DFT results

α-cristobalite SiO2(101) with 4.9 single silanols per nm², reaction O-Hf(NEt2)3* → O-HfH(NEt2)2* + EtN=CHMe (β-hydride elimination; following O-H* + Hf(NEt2)4 → O-Hf(NEt2)3* + HNEt2; the grafted Hf is bonded to one O and one OH of the surface), 1.63 nm² cell
functional: transition-state theory on ωB97M-V//r2SCAN+rVV10
remark: not checked against measurements; the products lie above the transition state
log10(k/s⁻¹) at 100 °C: -12.8
log10(k/s⁻¹) at 200 °C: -7.4
log10(k/s⁻¹) at 300 °C: -3.9
log10(k/s⁻¹) at 400 °C: -1.4

TaSi2 in P6222, Si–vacancy pair on the Ta sublattice
functional: r2SCAN + transition-state theory with r2SCAN vibrations
remark: this method missed its lab check on diffusion in compounds; a lower path may exist
base-10 logarithm of the c-axis defect diffusivity in cm²/s at 300 °C: -41.0

breakup of surface-bound SiFI2 into surface-bound SiI2 and F fragments on (021)-oriented, Si-terminated C49 TiSi2 (crystal axes chosen so that a < c < b)
functional: harmonic transition-state theory on RPBE//rev-vdW-DF2
remark: the surface itself rearranges; only an estimate, as no saddle converged
log10(kf/s⁻¹) at 200 °C: 3.5
log10(kf/s⁻¹) at 300 °C: 5.1
log10(kf/s⁻¹) at 400 °C: 6.3

gaseous AlMeCl2(CO)
functional: PBE0-D3(BJ)
min. d(Al-C) (central atom–ligand): 1.933 Å
largest Al-C separation between central Al and a ligand C: 2.211 Å
coordination bond length Al-Cl, central atom to ligand: 2.117 Å
IAO atomic charge at the Al center: 0.96 e
Bader partial charge on the Al centre: 2.38 e

amorphous indium zinc oxide with an atomic In:Zn ratio of 2:1, Zn atom (bonded to 4 O at 1.93 to 1.98 Å), no defects, quench #2
functional: r2SCAN with semicore states
remark: such values missed their lab check; a learned potential made the glass
⁶⁷Zn quadrupole coupling constant (C_Q): 13.3 MHz

ZnInGaO4 in R3m, Li on Ga's site, with the pure elements as reservoirs
functional: HSE06
remark: not checked against measurements
formation energy (EF = Eg/2): 3.58 eV
defect charge state q (EF at midgap): -1 e
E_f(q = +2, EF = E_VBM): 3.49 eV
E_f(q = +1, EF = E_VBM): 3.72 eV
E_f(q = 0, EF = E_VBM): 4.35 eV
E_f(q = -1, EF = E_VBM): 5.11 eV

GaN in P63mc, interstitial Ni at the threading screw (c-type) dislocation, Burgers vector [0001], line along [0001], lowest core structure found, one defect per 10.4 Å of line
functional: HSE06 on r2SCAN geometries
remark: the same calculation in r2SCAN missed its lab check in Si
defect–dislocation binding energy for q = +1, positive for attraction: 3.45 eV
defect–dislocation binding energy for q = 0, positive for attraction: 4.09 eV

AlN in P63mc, N primary knock-on atom (PKA), wurtzite, coordinated by 4 Al, 192-atom supercell at 0 K, recoil direction about 3° from [10-10] and 59° from the direction to a bonded neighbor, impact parameter 0.5 Å with the Al atom 3.6 Å ahead
functional: r2SCAN molecular dynamics
remark: not checked against measurements
TDE for any surviving defect: 15.0 eV
threshold displacement energy for Frenkel pair formation (not necessarily involving the struck atom): 15.0 eV

SiN:H (amorphous, H content 20 at.%, model Si44N62H26), reaction Si-H + H2S → Si-SH + H2 of one molecule with one Si-H bond, for a single site chosen for its low-energy product, bond length 1.48 Å, the Si under attack bound to 1 H and 3 N and the departing H to 1 Si
functional: r2SCAN+rVV10
remark: barely checked against measurements; the glass is a bond-switching model; probably about 0.2 eV too low, to judge by coupled cluster on molecules
TS energy (relative to the isolated molecule and bare glass): 1.31 eV
barrier to reaction from the molecule's energetically most favourable state beside the bond: 2.00 eV

gas-phase reaction MoH2Cp2 + Si(OH)(OSiH3)3 → MoHCp2(OH) + SiH(OSiH3)3, second reactant: a molecular model of a lone silanol; surface modeled: silica
functional: PBE0-D3(BJ)//ωB97X-D3(BJ)
remark: not checked against measurements
ΔH of reaction at 298 K: 146.9 kJ mol⁻¹

Pd substituting for one Ru atom at a depth of 4.3 Å in Al-terminated RuAl(100)
functional: r2SCAN+rVV10 on rescaled rev-vdW-DF2 geometries
remark: the same calculation in rev-vdW-DF2 missed its lab check on pure metals
substitutional formation energy E_form (Pd supplied by solid palladium, Ru removed to solid ruthenium): -1.01 eV

RhH(PF3) on Al/Rh-terminated RhAl(110)
functional: rev-vdW-DF2
net Bader charge of the adsorbate: -1.06 e
ΔWF on adsorption, 1.01 nm² per adsorbate: 0.19 eV
largest harmonic frequency of the adsorbed species: 1432 cm^-1